DFT results

We ran GGA-PBE on Au3AgIn in P3m1, No. 156 and found that its DOS within ~0.2 eV of EF is 0.320 states/eV per atom.

When face-centered cubic Ir is calculated with GGA-PBEsol, the DOS within ~0.2 eV of EF is 0.897 states/eV per atom and the average band velocity magnitude at EF is 8.003 10⁵ m/s.

When BaHfAg2Sb4 in P4mm is calculated with LDA, the DOS within ~0.2 eV of EF is 0.377 states/eV per atom.

When TiTaC2 in R-3m, No. 166 (+1% equibiaxial strain in (0001), other strain components zero) is calculated with r²SCAN, the DOS within ~0.2 eV of EF is 0.283 states/eV per atom and the average band velocity magnitude at EF is 7.086 10⁵ m/s.

When TiVO4 in Cmmm (+2.4% biaxial strain in the (100) plane, other dimensions held) is calculated with GGA-PBEsol, the DOS within ~0.2 eV of EF is 0.522 states/eV per atom, the spin polarisation near the Fermi level is 99.42 %, the maximum atom-resolved spin moment is 0.937 Bohr magnetons, the energy relative to the unstrained structure is 20.53 meV atom⁻¹ and the mean in-plane stress σ∥ (positive = tensile) is 13.26 GPa.

When TiTaNbSi6 in P2, No. 3 is calculated with WC, the DOS within ~0.2 eV of EF is 0.257 states/eV per atom.

We ran GGA-PBEsol on SnSi4Ge5 in R3m and found that its DOS within ~0.2 eV of EF is 0.072 states/eV per atom.

We ran GFN1-xTB (tight binding) on Ge5Si2C in P3m1, No. 156 and found that its DOS within ~0.2 eV of EF is 0.160 states/eV per atom.

When TaW3N4 in P-3m1, No. 164 is calculated with WC, the DOS within ~0.2 eV of EF is 0.299 states/eV per atom.

We ran LDA on B2 RhAl in Pm-3m, No. 221 and found that its DOS within ~0.2 eV of EF is 0.260 states/eV per atom, its average band velocity magnitude at EF is 5.840 10⁵ m/s, its shear modulus (VRH average) is 103.7 GPa, its Young's modulus E in the Hill approximation is 270.0 GPa, its stiffness matrix element C11 is 332.8 GPa and its stiffness matrix element C12 is 173.9 GPa.

When InAlTe3 in Cm, No. 8 is calculated with revPBE+D3(BJ), the DOS within ~0.2 eV of EF is 0.268 states/eV per atom.

We ran r²SCAN on Hf2Ti3CN4 in R3m, No. 160 (biaxially strained by -3% in the (0001) plane) and found that its DOS within ~0.2 eV of EF is 0.334 states/eV per atom.

We ran GGA-PBEsol on Sn3Ge3Si2 in P3m1 (-1% biaxial strain in the (11-20) plane) and found that its DOS within ~0.2 eV of EF is 0.079 states/eV per atom, its energy relative to the unstrained structure is 2.158 meV atom⁻¹ and its mean in-plane stress σ∥ (positive = tensile) is -1.240 GPa.

We ran GGA-PBEsol on gray tin (Sn) (biaxially strained by +1.5% in the (001) plane) and found that its DOS within ~0.2 eV of EF is 0.083 states/eV per atom, its energy relative to the unstrained structure is 2.718 meV atom⁻¹ and its mean in-plane stress σ∥ (positive = tensile) is 0.831 GPa.

When fcc Au is calculated with PW91, the DOS within ~0.2 eV of EF is 0.293 states/eV per atom and the average band velocity magnitude at EF is 13.27 10⁵ m/s.

We ran LDA on HfSnSe4 in R-3m, No. 166 and found that its DOS within ~0.2 eV of EF is 0.355 states/eV per atom.

When TiTaVSi6 in P2 (+1% uniaxial strain along [010]) is calculated with r²SCAN, the DOS within ~0.2 eV of EF is 0.287 states/eV per atom, the energy relative to the unstrained structure is 1.728 meV atom⁻¹ and the uniaxial tensile stress (negative in compression) is 4.233 GPa.

We ran GGA-PBEsol on CaHfAs2 in R-3m, No. 166 (biaxially strained by +1% in the (0001) plane) and found that its DOS within ~0.2 eV of EF is 0.158 states/eV per atom, its average band velocity magnitude at EF is 6.197 10⁵ m/s, its energy relative to the unstrained structure is 1.790 meV atom⁻¹ and its mean in-plane stress σ∥ (positive = tensile) is 1.343 GPa.

We ran LDA on CuIn in R-3m, No. 166 (pressure: 5 GPa) and found that its DOS within ~0.2 eV of EF is 0.337 states/eV per atom and its average band velocity magnitude at EF is 12.27 10⁵ m/s.

When costibite CoSbS in Pmn21 (at 2.5 GPa) is calculated with LDA, the DOS within ~0.2 eV of EF is 0.173 states/eV per atom.

When Fe3Ni3C2 in C2, No. 5 (-1.5% uniaxial deformation along [001]) is calculated with GGA-PBEsol, the DOS within ~0.2 eV of EF is 0.781 states/eV per atom, the spin polarisation near the Fermi level is -32.29 %, the maximum atom-resolved spin moment is 1.860 Bohr magnetons, the energy relative to the unstrained structure is 1.565 meV atom⁻¹ and the uniaxial tensile stress (negative in compression) is -3.272 GPa.

When Li4NbO4 in I4/m is calculated with GGA-PBE, the DOS within ~0.2 eV of EF is 0.031 states/eV per atom.

We ran revPBE on a 2D form of CrSe2 and found that its DOS within ~0.2 eV of EF is 0.762 states/eV per atom, its spin polarisation near the Fermi level is 83.51 % and its maximum atom-resolved spin moment is 2.443 Bohr magnetons.

When Zn3PSb in Pmm2 is calculated with SCAN, the DOS within ~0.2 eV of EF is 0.159 states/eV per atom.

We ran r2SCAN+rVV10 on SiIn in F-43m and found that its DOS within ~0.2 eV of EF is 0.623 states/eV per atom and its average band velocity magnitude at EF is 7.555 10⁵ m/s.

We ran LDA on In2GaP2Bi in P3m1, No. 156 and found that its DOS within ~0.2 eV of EF is 0.050 states/eV per atom, its shear modulus (VRH average) is 30.04 GPa, its Young's modulus E in the Hill approximation is 77.40 GPa, its stiffness matrix element C11 is 108.0 GPa, its stiffness matrix element C12 is 42.19 GPa and its stiffness matrix element C13 is 33.18 GPa.

We ran GGA-PBEsol on BaSrPt2As2 in P-3m1 (-2% uniaxial strain along [11-20]) and found that its DOS within ~0.2 eV of EF is 0.633 states/eV per atom, its energy relative to the unstrained structure is 3.268 meV atom⁻¹ and its uniaxial tensile stress (negative in compression) is -2.000 GPa.

We ran GGA-PBE on RuNbN2 in P4/mmm, No. 123 and found that its DOS within ~0.2 eV of EF is 0.534 states/eV per atom and its average band velocity magnitude at EF is 3.987 10⁵ m/s.

We ran LDA (VWN) on LiPd3 in Pm-3m, No. 221 (constrained to the LiAu3 lattice) and found that its DOS within ~0.2 eV of EF is 1.089 states/eV per atom and its average band velocity magnitude at EF is 2.840 10⁵ m/s.

When Hf4Mo2BN in P-3m1, No. 164 is calculated with GGA-PBE, the DOS within ~0.2 eV of EF is 0.930 states/eV per atom.

As measured, Pd (Fm-3m) has a shear modulus of 48 GPa (polycrystal, 298 K), a Young's modulus of 112 GPa, a C11 of 234 GPa and a C12 of 173 GPa (fcc). When face-centered cubic Pd is calculated with r²SCAN, the DOS within ~0.2 eV of EF is 2.077 states/eV per atom, the average band velocity magnitude at EF is 2.879 10⁵ m/s, the shear modulus (VRH average) is 41.18 GPa, the Young's modulus E in the Hill approximation is 115.1 GPa, the stiffness matrix element C11 is 214.8 GPa and the stiffness matrix element C12 is 171.4 GPa.

When CuNi7 in Fm-3m, No. 225 is calculated with GGA-PBEsol, the DOS within ~0.2 eV of EF is 1.389 states/eV per atom, the spin polarisation near the Fermi level is -73.24 % and the maximum atom-resolved spin moment is 0.590 Bohr magnetons.